Task: estimate the DD-RSH-CAM result for Cr on Si's site in α-quartz SiO2 [P3221].
Answer: minimum Cr–O interatomic distance in charge state -4 2.01 angstrom and Δr(Cr) from the lattice site, q = -4 0.75 angstrom

Q: What does PBEsol on HSE06 geometries give for Y on Hf's site in HfO2 [Pca21] (charge 0, spin 1/2, about C1 symmetry, nucleus: Y with 7 O at 2.15 to 2.43 Å, part of the defect, 4.67 Å from the atom with the most spin) (remark: a lower, rearranged state exists; the defect's images may have set the spin's place; the electron may be partly the host's own)?
A: The spin-up minus spin-down electron count in the atom's Voronoi cell is 0.004 electrons.

Q: What does HISS give for the point defect Sb<sub>Ga</sub> in monoclinic Ga<sub>2</sub>O<sub>3</sub> (on the Ga site with 6 O neighbours at a mean 2.00 Å, net spin 1 μB at charge +1 and 0 μB at charge 0) (remark: one charge is never the lowest (negative U); such barriers missed their lab check, and real ones can be far lower)?
A: The activation barrier for capture of an electron at charge +1, Marcus model is 0.00 eV.

Q: What does r2SCAN+rVV10//rev-vdW-DF2 give for CH<sub>3</sub>CCHCCH<sub>3</sub>* dissociation to CH<sub>3</sub>CCHCCH<sub>2</sub>* + H* on the CoSi<sub>2</sub>(110) surface exposing both Co and Si (remark: not checked against measurements)?
A: The ΔE of reaction with adsorbates at infinite separation is 0.29 eV.

Task: estimate the rev-vdW-DF2//r2SCAN+rVV10 result for pyridine adsorbed on hydroxylated α-Al2O3(0001), with 5.1 terminal OH and 5.1 bridging OH per nm² (coverage 0.73 per nm², intact) (remark: not checked against measurements; a bond of the surface opens).
Answer: E<sub>slab</sub>+ads − E<sub>slab</sub> − E<sub>ads</sub>,free -1.28 eV

Task: estimate the optB88-vdW on rev-vdW-DF2 geometries result for an ordered monolayer of the alcohol C18H38O (R-OH → RO* + ½ H2, R = octadecyl) on bare Ir(111) substrate (3.93 molecules per nm², 1 per cell) (remark: not checked against measurements; a thicker slab probably binds a little more strongly).
Answer: monolayer formation energy per molecule from the uncoated substrate and the vapor (negative values favorable) -2.18 eV

Task: estimate the rev-vdW-DF2 result for SiH2Cl adsorbed on Si-terminated tetragonal MoSi2(112) precovered with 6.5 Br per nm² (1.24 nm² cell) (remark: this method missed its lab check on clean surfaces; the surface itself rearranges; the layer rearranges into a higher form than its reference, and a lower one may exist; the layer has a lower arrangement that the search missed).
Answer: formation energy taking SiH<sub>4</sub>(g), HCl(g) and H<sub>2</sub>(g) as reference states -0.84 eV

Task: estimate the rev-vdW-DF2 result for an ordered monolayer of the thiol C6H6S (R-SH → RS* + H*, R = phenyl, H* on a surface anion) on bare (10-10)-oriented GaN surface (2.43 molecules per nm², 2 per cell) (remark: not checked against measurements).
Answer: monolayer formation energy per molecule from the uncoated substrate and the vapor (negative values favorable) -3.21 eV and area-normalized reaction energy with respect to the uncoated substrate and the vapor (negative values favorable) -7.8 eV/nm²

Task: estimate the DFT-r2SCAN result for diffusion of the pair of substitutional S and a vacancy on Si sites along the (011) twin boundary in C54 TiSi2 (with a the shortest axis and c the longest) (remark: not checked against measurements).
Answer: energy of the defect at the boundary minus that of the same defect in bulk TiSi<sub>2</sub> -0.61 eV

Q: What does HSE06-D3(BJ)//r2SCAN+rVV10 with a ωB97M-V cluster correction give for the etch step I2(g) → I (on the site's neighbour I) + I (on the site's neighbour Si), with the surface's Si-Si (the named bond) parted (the first reaction of I2 near the Si-Si chain bond of (*Si)(*SiH)SiI2; once the site has reacted with 1 HI) on Si(110), with one H on each top Si atom (1.25 nm² cell) (remark: r2SCAN+rVV10 missed its lab check on barriers; a barrierless path may exist; a lower path may exist; another bond may react more easily)?
A: The energy barrier from the adsorbed reactants to the transition state is 1.61 eV and the saddle-point energy relative to the separated-reactant asymptote is 1.11 eV.

Task: estimate the PBEsol on r2SCAN+rVV10 geometries result for a periodic (111) heterostructure of alternating B1-phase SrO and BaO layers (3 and 1 cation planes in turn, stress-free, space group R-3m, pseudocubic axes a ≤ b ≤ c) (remark: not checked against measurements).
Answer: average oxygen Born charge along a -2.54 e, average O Born charge Z* parallel to b -2.54 e and average dynamical effective charge of oxygen in the c direction -2.54 e

Q: What does DFT-HSE06 give for substitutional vanadium on the Zr site in monoclinic ZrO<sub>2</sub> [P2<sub>1</sub>/c, No. 14] (charge -1, spin 1, about C1 symmetry, nucleus: O with 3 Zr at 2.13 to 2.21 Å and 1 V at 2.33 Å, 2.33 Å from the atom with the most spin)?
A: The smallest-magnitude principal value of the ¹⁷O hyperfine tensor is 0.24 MHz, the principal component of A(¹⁷O) with the second-largest magnitude is 0.79 MHz, the ¹⁷O HFC principal value A<sub>ii</sub> (greatest in magnitude) is 2.81 MHz and the core-polarization contribution to the ¹⁷O isotropic hyperfine coupling constant is -0.57 MHz.

Q: What does DD-PBE0 on HSE06 geometries give for Sc on Al's site next to a vacancy of Al in wurtzite AlN [P63mc] (charge 0, spin 3/2, about Cs symmetry, nucleus: Al with 4 N at 1.87 to 1.89 Å, 1.87 Å from the atom with the most spin, mean of 2 alike, the higher in isotropic coupling's size of 2 such) (remark: the isotropic part lacks core polarization)?
A: The isotropic ²⁷Al HFCC is -9.01 MHz and the ²⁷Al anisotropic hyperfine constant b (A∥ = a + 2b) is 0.35 MHz.

Q: What does RPBE on rescaled rev-vdW-DF2 geometries give for S out-diffusion at the ferromagnetic Ni(100) surface (1.8 S atoms/nm², from its most stable site 2.15 to 4.3 Å deep to that on the surface) (remark: not checked against measurements; a host atom moved far off its site; the saddle leads to a state with a displaced host atom)?
A: The overall activation energy (no ZPE) is 0.01 eV.

Task: estimate the ωB97X-D3(BJ) result for the gas-phase reaction SiBr(OH)<sub>3</sub> + H<sub>2</sub>O → Si(OH)<sub>4</sub> + HBr.
Answer: ΔS‡(298 K, 1 bar) relative to separated reactants on the singlet surface -169.5 J/(mol K) and ΔZPVE from the separated reactants to the singlet TS 15.5 kJ/mol

Q: What does DFT-r2SCAN give for the nitrogen vacancy with added chlorine near the interface of pseudomorphic Al<sub>0.25</sub>Ga<sub>0.75</sub>N on GaN(0001) (1.6 Å into the GaN from interface 1, the Ga face, (0001), of GaN against Al0.25Ga0.75N) (remark: one site in one model; not checked against measurements)?
A: The Cl binding energy at fixed charge state q = +2 (free-atom reference, positive = bound) is 3.97 eV, the E<sub>b</sub> vs. free Cl atom (E<sub>F</sub> = E<sub>V</sub> of GaN, positive when bound) is 3.85 eV, the E<sub>bind</sub>(Cl) (isolated-atom reference, exothermic positive, E<sub>F</sub> at midgap of GaN) is 2.67 eV and the energy cost of removing the bound Cl as a free atom with E<sub>F</sub> at the conduction band edge of GaN is 1.49 eV.

Q: What does r2SCAN ΔSCF on r2SCAN+rVV10 geometries give for a surface N atom (bonded to 5 Ta, and to W of the adsorbate; 0.5 Å below the adsorbate-free surface's top heavy atom) beside intact adsorbed WF6 on clean cubic TaN(100) in a distorted geometry (coverage 0.65 per nm²) (remark: its lab check passed, but had no case like this; the thin slab distorts; the surface is metastable, as it has a lower form; a lower magnetic state wasn't used; the slab is probably too thin, so it may be 0.4 eV off; a bond of the surface opens)?
A: The N 1s binding energy (referenced to the Fermi level, calibrated to one measured line) is 397.50 eV, the N 1s CLS relative to the substrate component is -0.93 eV, the ΔBE_initial(N 1s) vs. substrate peak is -0.97 eV and the N 1s final-state shift vs. the substrate line is 0.04 eV.

Task: estimate the r2SCAN molecular dynamics result for the recoil ejection of GeH from the surface of Si0.5Ge0.5(100), with OH on each dimer's Si and H on its Ge, on alternate sides of the row (kick along the outward normal to the group GeH as a whole, which has 1 Ge-Ge and 2 Ge-Si bonds to the surface and whose Ge lies 2.12 Å below the highest atom, 1.22 nm² cell at 0 K, one trajectory after a recoil of 8.166 eV, the departing fragment being the kicked atoms with any ligands that hung on them, less any that have broken away).
Answer: height of the departing fragment above its starting position at 144.74 fs 3.51 angstrom and height of the departing fragment above its starting position at 182.16 fs 4.02 angstrom

Q: What does r2SCAN+rVV10//rev-vdW-DF2 give for the reaction RuCl2(CO)3* + H* → RuCl(CO)3* + HCl* on the Al/Ru-terminated RuAl(110) surface (remark: this method puts whole depositions too far uphill; the slab's lower magnetic state isn't used)?
A: The ΔE of reaction with adsorbates at infinite separation is 0.99 eV.

Q: What does DFT-r2SCAN give for the fcc Cu Σ19(331)[1-10] STGB containing a solute Si atom (one solute atom per 1.11 nm²) (remark: not checked against measurements)?
A: The solute segregation energy at the fracture surface, lowest-energy site of both surfaces, relative to a substitutional site in bulk Cu (negative means attraction to the surface) is -0.46 eV.

Q: What does LAK ΔSCF on r2SCAN geometries give for an In atom (neighbours O at 2.11, 2.13, 2.18, 2.20 and 2.24 Å; H at 1.90 Å; nearest metal Zn at 2.84 Å; 1.9 Å from the defect) at two interstitial H from a split H2 (charge 0; as one H on metal and a hydroxyl; the metals nearest to either H are In at 1.9 Å, Zn at 2.4 Å, Zn at 2.4 Å, Zn at 2.5 Å and Zn at 2.5 Å) in a-In–Ga–Zn–O with cation ratio In:Ga:Zn = 2:1:2 (remark: not checked against measurements; a learned potential made the glass)?
A: The core-electron binding energy shift ΔCEBE of In 3d from the In mean in the defect-free film is -0.45 eV.

Task: estimate the DFT-r2SCAN result for Ni2Al3 [P-3m1] (D513 structure, in shear on (10-11) along [-12-10], other stresses relaxed) (remark: the indices depend on the axes' setting, which may be turned 180° about c from the usual one).
Answer: shear component of the Cauchy stress at an imposed shear strain of 21% 16.5 GPa, shear component of the Cauchy stress at an imposed shear strain of 24.5% 17.6 GPa, shear component of the Cauchy stress at an imposed shear strain of 28% 17.8 GPa, shear component of the Cauchy stress at an imposed shear strain of 29.8% 17.5 GPa and shear component of the Cauchy stress at an imposed shear strain of 31.5% 16.3 GPa

Q: What does harmonic transition-state theory on optB88-vdW//rev-vdW-DF2 give for the reaction Pt(CH3)3(Cp)* → Pt(CH3)3* + (Cp)* on Si-terminated PtSi(011) (axes b < a < c) precovered with 2.5 H per nm² (1.58 nm² cell) (remark: the same calculation in rev-vdW-DF2 missed its lab check on clean surfaces' barriers; the path may rise further; any barrier to entering the layer is left out; only an estimate, as no saddle converged; may be too fast, as any rise to the separated fragments isn't counted)?
A: The decadic logarithm of the reactive sticking coefficient at 300 °C in the absence of blocking by the layer is -0.3.

Q: What does HSE06 on r2SCAN geometries give for a Zn atom (bonded to 3 O at 1.91 to 1.96 Å) in gallium zinc oxide (amorphous, 2 Ga per 1 Zn) (defect-free, quenched sample 4) (remark: such values missed their lab check; a learned potential made the glass)?
A: The ⁶⁷Zn NQCC (C_Q) is 43.9 MHz.

Q: What does optB88-vdW//rev-vdW-DF2 give for the reaction Rh(EtCp)(cod)* → Rh(cyclo[CCH2CH2CHCHCH2CH2CH])(EtCp)* + H* on Rh(211) precovered with 7.9 NH per nm² (1.78 nm² cell, cod: 1,5-cyclooctadiene) (remark: the same calculation in rev-vdW-DF2 missed its lab check on clean surfaces' barriers)?
A: The intrinsic activation energy of the surface step, from the adsorbed reactant is 0.69 eV.

Q: What does PBE0-D3(BJ)//ωB97X-D3(BJ) give for the initial complex of ZrH<sub>2</sub>Cl<sub>2</sub> with SiH<sub>4</sub> on the gas-phase ligand-exchange pathway to ZrH<sub>3</sub>Cl + SiH<sub>3</sub>Cl (singlet) (remark: not checked against measurements)?
A: The relative enthalpy at 298 K (vs. separated reactants) is -46.1 kJ/mol.

Task: estimate the HSE06 + one-dimensional multiphonon theory result for the C<sub>i</sub>–Cl<sub>C</sub> center in 4H-SiC [P6<sub>3</sub>mc, No. 186] (on the hexagonal site of C, net spin 1 μB at charge 0 and 0 μB at charge -1) (remark: it has rearranged away from the named sites; such values missed their lab check badly, and real capture can be far faster).
Answer: σ<sub>n</sub>(T = 300 K) for direct multiphonon capture of an electron at a defect of charge 0 1.5e-14 cm², σ<sub>n</sub>(T = 150 K) for direct multiphonon capture of an electron at a defect of charge 0 2.3e-14 cm², σ<sub>n</sub>(T = 450 K) for direct multiphonon capture of an electron at a defect of charge 0 1.1e-14 cm², electron trapping coefficient at 300 K via direct multiphonon emission, trap charge state 0 prior to capture 3e-07 cm³/s and local Arrhenius activation energy of the electron-capture cross-section σ<sub>n</sub> at about 300 K, trap charge 0 before capture -0.02 eV

Task: estimate the LC-ωPBE-D3(BJ)/SMD//B3LYP-D4 result for Ge–Ge bond scission in the Ge model cluster Ge(GeH<sub>3</sub>)(OH)<sub>2</sub>–GeH<sub>3</sub> by F⁻(aq) (1 further explicit water, etchant at 1 mol/L, associative path) (remark: this method missed its lab check; with so few waters the barrier may be far off; ωB97M-V's barriers for Ge and SiGe are far above those from measured etch rates).
Answer: activation free energy at 25 °C (largest rise from the reactants or any earlier minimum) 93.1 kJ/mol and log10 of the reaction rate per bond in 1/s from the Eyring equation at 25 °C with 1 M etchant -3.5

Task: estimate the DFT-r2SCAN result for CdTe [F-43m] (in compression along [111], other stresses relaxed) (remark: past the first instability in r2SCAN).
Answer: transverse strain along [1-10] at 26% compressive strain 7.7 %, transverse strain along [1-10] at 28% compressive strain 8.2 % and transverse strain along [1-10] at 30% compressive strain 8.7 %

Q: What does r2SCAN-D4/SMD//B3LYP-D4 give for H<sub>3</sub>PO<sub>4</sub>-induced splitting of Sc(OH)F(H<sub>2</sub>O)-NHSc(OH)<sub>2</sub>(H<sub>2</sub>O) (ScN model cluster) at its Sc–N bond under aqueous conditions (3 further explicit waters, etchant at 1 mol/L, a path on which the metal first binds the new group) (remark: this method missed its lab check; includes the metal's uptake of water; the metal may hold too few waters; forms with a further bridge, which can be much lower, were left out)?
A: The G(reactant complex) − G(separated reactants) at 25 °C is -122.6 kJ/mol, the free energy of the Sc–O bond-forming transition state TS1 relative to the isolated reactants at 25 °C is -107.5 kJ/mol, the G<sub>rel</sub> of the intermediate after coordination of a new non-water ligand to the metal and before bond cleavage (25 °C, reference: separated reactants) is -152.9 kJ/mol, the G<sub>rel</sub> of transition state 2 (H transfer and Sc–N bond rupture, 25 °C, zero at the isolated reactants) is -111.0 kJ/mol and the free energy of the product complex with respect to the isolated reactants at 25 °C is -221.2 kJ/mol.

Q: What does DD-PBE0 on HSE06 geometries give for Cu on Hf's site in HfSiO4 [I41/amd] (charge -2, spin 1/2, about C2v symmetry, nucleus: Cu with 4 O at 2.06 to 2.11 Å, part of the defect and with the most spin) (remark: transition-metal guests' couplings missed their lab check; much of the isotropic part may be the PAW potential's error; the orbital term is left out, and may be large)?
A: The Fermi contact contribution to the ⁶³Cu hyperfine coupling is -258 MHz.

Task: estimate the HSE06 on r2SCAN+rVV10 geometries result for polar orthorhombic (Pca21) HfO2 with Mg on 3.12% of the cation sites and W on 3.12% of the cation sites (stress-free, one quasi-random Hf30MgWO64 cell, uniform polarization reversal with oxygen crossing the cation planes, through Pbcm) (remark: not checked against measurements).
Answer: ΔE<sub>sw</sub> (switching barrier) 193.2 meV per formula unit